First-principles data

We ran MACE-MPA-0 (machine-learned potential) on NaSrTa2O6 [Cmmm] and found that its V/N is 13.0 A^3/atom.

When Co3PtSi4 [R3] is calculated with DFT-PBE, the bulk modulus B is 215 GPa.

When RuCoSi4 [P4/mmm] is calculated with PW91 (remark: doubtful: it includes the strain energy of another functional's geometry), the formation energy from the elements is -0.30 eV per atom.

We ran GFN1-xTB (tight binding) on BN [P-6m2] (-0.5% uniaxial strain along [11-20]) and found that its E_strain is 0.560 meV per atom and its σ (uniaxial, tension positive) is -3.885 GPa.